Simulation summary

[r2SCAN+rVV10] amorphous Si3N4 with 4.3 NH2 and 4.3 NH per nm², reaction N-H* + HfCp2Cl2 → N-Hf(C5H5)2Cl* + HCl (HfCp2Cl2 = dichlorobis(cyclopentadienyl)hafnium) at a full inhibitor layer of acetic acid (bound by AcOH + NH2* → C2H3O2* + NH3; 4.3 per nm²), less one molecule per cell,, 1.16 nm² cell (remark: one patch of a glass that a learned potential made; the slab has a lower form): q_Bader of the reacting N atom at the transition state = -2.08 e, q_Bader of the reacting H atom at the transition state = 0.39 e, q_Bader of the reacting Hf atom at the transition state = 2.29 e, q_Bader of the reacting Cl atom at the transition state = -0.53 e